{"compound": "C7H5NTe5", "space_group": "P-1", "method": "r2SCAN+D4", "remark": "doubtful: the gap is so narrow that the bands may be inverted", "electron effective mass [electron masses]": 1.17}
{"compound": "NaMnAsO4", "space_group": "I-4", "method": "LDA", "electron effective mass [electron masses]": 0.39}
{"compound": "Na3LiS4", "space_group": "Amm2", "method": "PBEsol", "remark": "doubtful", "electron effective mass [electron masses]": 0.68}
{"compound": "Na2TlPSe4", "space_group": "I-42m", "system": "on the lattice of Na2TlPS4", "method": "HSE06", "electron effective mass [electron masses]": 1.29}
{"compound": "MgPb3S4", "space_group": "C2/m", "system": "+1% biaxial strain in the (001) plane", "method": "rSCAN", "electron effective mass [electron masses]": 0.27}
{"compound": "tristrontium tungstate", "space_group": "C2/m", "system": "+2% equibiaxial strain in (010), other strain components zero", "method": "PBEsol", "electron effective mass [electron masses]": 0.94}
{"compound": "gadolinium stannate", "space_group": "C2/m", "method": "PBEsol", "electron effective mass [electron masses]": 0.44}
{"compound": "barium orthosilicate", "space_group": "P21/m", "system": "under biaxial strain of -3.6% in the (100) plane", "method": "LDA", "electron effective mass [electron masses]": 0.45}